crystal; symmetry; case; theory; average DOS within approximately ±0.2 eV of the Fermi level [states/eV per atom]
monoclinic W2Ca2N5; C2/m, monoclinic; (001) surface, film thickness 17.1 Å; r2SCAN+D3(BJ); 0.274